Simulation summary

r2SCAN meta-GGA run on Ta₅WMo₆ (space group Immm, orthorhombic), (0 0 1) face, 20.3 Å film finished: mean distance to the nearest neighbour = 2.742 Å, distance between the film's outermost nuclei = 18.04 Å, shortest distance between two atoms = 2.698 Å
HSE06+D3 run on dibismuth tritelluride (space group R3m, rhombohedral), free-standing 2D crystal, 3 layers finished: mean distance to the nearest neighbour = 3.083 Å, height between the outermost atoms = 28.93 Å, mean spacing of the layers = 10.69 Å
DFT (PBEsol) run on Zr₂CrN₃ (space group Immm, orthorhombic), (0 1 0) face, 6.7 Å film finished: mean distance to the nearest neighbour = 2.147 Å, distance between the film's outermost nuclei = 4.569 Å, shortest distance between two atoms = 2.118 Å
DFT (PBEsol) run on CaScAu₄, (110) surface slab, about 10 Å thick, with Ag for the outermost Au finished: mean distance to the nearest neighbour = 2.832 Å, height between the outermost atoms = 8.498 Å, distance from a replaced site to the nearest atom of the rest of the film = 2.766 Å
DFT (PBEsol) run on EuPd₃, (111) surface slab, about 7 Å thick, with Sc for the outermost Eu finished: mean distance to the nearest neighbour = 2.772 Å, height between the outermost atoms = 4.551 Å, distance from a replaced site to the nearest atom of the rest of the film = 2.708 Å
DFT (PBEsol) run on Fe3Co2 (space group I4/mmm), (001) surface, 14.1 Å film finished: mean distance to the nearest neighbour = 2.403 Å, distance between the film's outermost nuclei = 12.54 Å, shortest distance between two atoms = 2.386 Å
r2SCAN meta-GGA run on Sc₂TiRu₃Si₃ (space group Amm2, orthorhombic), (0 1 0) face, 17.4 Å film finished: mean distance to the nearest neighbour = 2.506 Å, distance between the film's outermost nuclei = 16.32 Å, shortest distance between two atoms = 2.341 Å
HSE06 hybrid DFT run on ordered Sc₀.₄In₀.₆N (space group R3m, rhombohedral), (11-20) face, 3.5 Å film finished: mean distance to the nearest neighbour = 1.999 Å, distance between the film's outermost nuclei = 2.176 Å, shortest distance between two atoms = 1.966 Å
r2SCAN meta-GGA run on ScZrNi₂ (space group Fm-3m, cubic), (1 1 0) face, 6.7 Å film finished: mean distance to the nearest neighbour = 2.634 Å, distance between the film's outermost nuclei = 4.690 Å, shortest distance between two atoms = 2.518 Å
DFT (PBEsol) run on PbSn₂SSe₂ (space group I4/mmm, tetragonal), (1 1 0) face, 14.8 Å film finished: mean distance to the nearest neighbour = 2.821 Å, distance between the film's outermost nuclei = 11.70 Å, shortest distance between two atoms = 2.775 Å
r2SCAN meta-GGA run on SrPtIn₄ (space group Cmcm, orthorhombic), (1 1 0) face, 4.4 Å film finished: mean distance to the nearest neighbour = 2.806 Å, distance between the film's outermost nuclei = 3.190 Å, shortest distance between two atoms = 2.699 Å
r2SCAN meta-GGA run on Ti₅InBi₂ (space group I4/mcm, tetragonal), (1 0 1) face, 12.0 Å film finished: mean distance to the nearest neighbour = 2.805 Å, distance between the film's outermost nuclei = 10.60 Å, shortest distance between two atoms = 2.691 Å
r2SCAN meta-GGA run on Nb₂WMo₆ (space group C2/m, monoclinic), (1 0 0) face, 6.1 Å film finished: mean distance to the nearest neighbour = 2.616 Å, distance between the film's outermost nuclei = 5.043 Å, shortest distance between two atoms = 2.543 Å
DFT (PBEsol) run on FePtNi, (100) film, about 8 Å thick (on the ordered crystal's own axes), with Pd for the outermost Fe finished: mean distance to the nearest neighbour = 2.522 Å, height between the outermost atoms = 6.524 Å, distance from a replaced site to the nearest atom of the rest of the film = 2.537 Å
DFT (PBEsol) run on Ir2Pt, (010) film, about 12 Å thick, with Rh for the outermost Ir finished: mean distance to the nearest neighbour = 2.660 Å, height between the outermost atoms = 9.512 Å, distance from a replaced site to the nearest atom of the rest of the film = 2.626 Å
HSE06 hybrid DFT run on V₃PO₇ (space group R3m, rhombohedral), (11-20) face, 4.0 Å film finished: mean distance to the nearest neighbour = 1.668 Å, distance between the film's outermost nuclei = 2.766 Å, shortest distance between two atoms = 1.530 Å
DFT (PBEsol) run on TiMnRhGe (space group F-43m, cubic), (1 1 0) face, 8.4 Å film finished: mean distance to the nearest neighbour = 2.499 Å, distance between the film's outermost nuclei = 6.561 Å, shortest distance between two atoms = 2.476 Å
r2SCAN meta-GGA run on NiGeP₃ (space group Cc, monoclinic), (0 1 0) face, 10.6 Å film finished: mean distance to the nearest neighbour = 2.213 Å, distance between the film's outermost nuclei = 9.147 Å, shortest distance between two atoms = 2.092 Å
r2SCAN meta-GGA run on Sc₄Zr₅ (space group I4/mmm, tetragonal), (1 1 0) face, 13.5 Å film finished: mean distance to the nearest neighbour = 3.082 Å, distance between the film's outermost nuclei = 11.24 Å, shortest distance between two atoms = 2.987 Å
r2SCAN meta-GGA run on YIrPtSi₂ (space group P4/nmm, tetragonal), (1 0 0) face, 10.2 Å film finished: mean distance to the nearest neighbour = 2.520 Å, distance between the film's outermost nuclei = 8.514 Å, shortest distance between two atoms = 2.328 Å
DFT (PBEsol) run on MnNi₃ (space group I4/mmm, tetragonal), (1 0 0) face, 5.2 Å film (remark: not the ground state) finished: mean distance to the nearest neighbour = 2.431 Å, distance between the film's outermost nuclei = 3.658 Å, shortest distance between two atoms = 2.390 Å
r2SCAN meta-GGA run on TaPt₂ (space group Pnma, orthorhombic), (0 0 1) face, 17.0 Å film finished: mean distance to the nearest neighbour = 2.661 Å, distance between the film's outermost nuclei = 15.72 Å, shortest distance between two atoms = 2.583 Å
r2SCAN meta-GGA run on Ba₂IrO₄ (space group I4/mmm, tetragonal), (0 0 1) face, 6.6 Å film finished: mean distance to the nearest neighbour = 2.247 Å, distance between the film's outermost nuclei = 4.118 Å, shortest distance between two atoms = 2.011 Å
DFT (PBEsol) run on SiC (space group Cm), (010) surface, 5.9 Å film finished: mean distance to the nearest neighbour = 1.695 Å, distance between the film's outermost nuclei = 6.085 Å, shortest distance between two atoms = 1.388 Å
r2SCAN meta-GGA run on Pt₅Ge (space group C2/m, monoclinic), (1 1 0) face, 4.5 Å film finished: mean distance to the nearest neighbour = 2.529 Å, distance between the film's outermost nuclei = 2.665 Å, shortest distance between two atoms = 2.504 Å
HSE06 hybrid DFT run on HfVO₄ (space group P2/c, monoclinic), (0 1 0) face, 5.1 Å film finished: mean distance to the nearest neighbour = 1.836 Å, distance between the film's outermost nuclei = 4.386 Å, shortest distance between two atoms = 1.744 Å
r2SCAN meta-GGA run on ordered InP₀.₅Sb₀.₅ (space group P-3m1, trigonal), (10-10) face, 3.4 Å film finished: mean distance to the nearest neighbour = 2.794 Å, distance between the film's outermost nuclei = 4.622 Å, shortest distance between two atoms = 2.520 Å
r2SCAN meta-GGA run on YSc₂Pd₄Zn (space group R-3m, rhombohedral), (11-20) face, 11.4 Å film finished: mean distance to the nearest neighbour = 2.687 Å, distance between the film's outermost nuclei = 9.677 Å, shortest distance between two atoms = 2.512 Å
HSE06 hybrid DFT run on CdZnSeTe (space group Cc), (010) surface, 17.2 Å film finished: mean distance to the nearest neighbour = 2.554 Å, distance between the film's outermost nuclei = 15.89 Å, shortest distance between two atoms = 2.418 Å
r2SCAN meta-GGA run on HfRuFeGa (space group F-43m), (110) surface, 4.3 Å film finished: mean distance to the nearest neighbour = 2.533 Å, distance between the film's outermost nuclei = 2.566 Å, shortest distance between two atoms = 2.519 Å
r2SCAN meta-GGA run on LaSc₂Ga₄ (space group Immm, orthorhombic), (1 0 0) face, 8.1 Å film finished: mean distance to the nearest neighbour = 2.678 Å, distance between the film's outermost nuclei = 6.599 Å, shortest distance between two atoms = 2.410 Å
r2SCAN meta-GGA run on NiAu5 (space group C2/m), (100) surface, 8.7 Å film finished: mean distance to the nearest neighbour = 2.675 Å, distance between the film's outermost nuclei = 7.176 Å, shortest distance between two atoms = 2.625 Å